We ran r²SCAN on AlBaCu2 (R-3m, no. 166) and found that its frequency of the lowest Γ-point optical mode (negative values denote imaginary frequencies) is 54.85 cm-1.
We ran HSE06 on O8P2SrTi (P-3, no. 147) and found that its enthalpy of formation is -2.83 eV/atom.
We ran PBEsol on AgAlMo5Ru (Pmm2, no. 25) and found that its frequency of the lowest Γ-point optical mode (negative values denote imaginary frequencies) is 115.8 cm-1, its electron-phonon coupling parameter is 0.715 and its mean free path of electrons at 300 K is 2.865 nm.
When Au3KNa2PSb (R3m, no. 160) is calculated with PET-OMat-S (machine-learned potential) (remark: without LO-TO splitting), the highest-frequency Γ mode without LO–TO splitting is 318 cm-1.
When AlSiCN (P3m1) (-1.6% uniaxial strain along [11-20]) is calculated with PET-OMAD-S (machine-learned potential), the cell volume per atom is 10.3 Å3/atom.
When beta-Ga2O3 (C2/m) (at 10 GPa) is calculated with PET-OMat-S (machine-learned potential), the directionally averaged lattice thermal conductivity κ_L at 300 K is 18.57 W m-1 K-1 and the mean phonon thermal conductivity κ_ph at 300 K, excluding phonon-isotope scattering is 18.81 W m-1 K-1. As measured, Ga2O3 (β, C2/m) at ambient pressure has a thermal conductivity of 0.2 W/(cm K).
We ran r²SCAN on BaGa2O4 (Ama2, no. 40) and found that its electron band mass is 0.38 m_e.
We ran r²SCAN on SrAuGa2Sn (Imm2) and found that its theoretical VBM–CBM gap is 0.00 eV.
When Ge2Sb2SnTe6 (R3m, no. 160) (at 6 GPa) is calculated with r²SCAN+rVV10 (remark: without LO-TO splitting), the highest-frequency Γ mode without LO–TO splitting is 198 cm-1.
When LaAgCdP2 (P3m1) is calculated with PBEsol (remark: doubtful), the mean electronic dielectric constant ε_∞ is 16.79, the directionally averaged lattice thermal conductivity κ_L at 300 K is 3.338 W m-1 K-1, the lattice thermal conductivity perpendicular to the c axis at 300 K is 4.021 W m-1 K-1, the c-axis component of the lattice thermal conductivity tensor at 300 K is 1.974 W m-1 K-1, the mean phonon thermal conductivity κ_ph at 300 K, excluding phonon-isotope scattering is 3.366 W m-1 K-1 and the long-wavelength refractive index n_∞ averaged over polarisation directions is 4.098.
When Pb3S3Se2Sn2 (R3m, no. 160) (at 1 GPa) is calculated with SevenNet-0 (machine-learned potential) (remark: without LO-TO splitting), the highest-frequency Γ mode without LO–TO splitting is 219 cm-1.
When AcLuSe3 (Cmcm, no. 63) is calculated with PBEsol, the cell volume per atom is 26.9 Å3/atom.
When Mo3Se8Sn (R-3, no. 148) is calculated with PBEsol, the v_t (polycrystal) is 2.752 km s⁻¹ and the elastic-constant Debye temperature T_D is 332.6 K.
When H2InN (R3m, no. 160) is calculated with rev-vdW-DF2, the ρ is 4.074 g cm⁻³, the average nearest-neighbor distance is 1.393 Å, the lattice parameter a is 3.556 Å, the cell parameter along the c axis is 14.61 Å and the d_avg (In site to first-shell neighbours) is 1.757 Å.
We ran r²SCAN on GeSi2 (I41/amd, no. 141) (under uniaxial strain of +2% in the [100] direction, other dimensions fixed) and found that its average nearest-neighbor distance is 2.386 Å, its minimum first-shell distance around Si is 2.367 Å and its maximum distance from Si to its first-shell neighbors is 2.422 Å.
We ran r²SCAN on Ac3CsK2Te6 (C2/m, no. 12) and found that its cell volume per atom is 43.7 Å3/atom.
We ran PET-OMat-S (machine-learned potential) on LaPdGe2Sn (I4mm) and found that its cell volume per atom is 22.5 Å3/atom.
When F3Li2Rb (I4/mmm, no. 139) is calculated with PET-MAD-S 1.6 (machine-learned potential) (remark: without LO-TO splitting), the highest-frequency Γ mode without LO–TO splitting is 465 cm-1.
We ran PBEsol on Bi2VSbO8 (I-4) (at 20 GPa) (remark: without LO-TO splitting) and found that its highest-frequency Γ mode without LO–TO splitting is 797 cm-1.
We ran r²SCAN on AlCd2KS4 (I-42m, no. 121) and found that its enthalpy of formation is -1.12 eV/atom.
We ran HSE06 on CuIrTa (Cmcm, no. 63) and found that its enthalpy of formation is -0.51 eV/atom.
When NbRu2Mo5 (I4/mmm) is calculated with PBEsol (remark: without LO-TO splitting), the highest-frequency Γ mode without LO–TO splitting is 276 cm-1.
When Ba2O4Ta (I4/mmm, no. 139) (at 6 GPa) is calculated with HSE06, the cell volume per atom is 15.2 Å3/atom.
When AgS2Sc (P-4m2, no. 115) is calculated with HSE06, the enthalpy of formation is -1.27 eV/atom.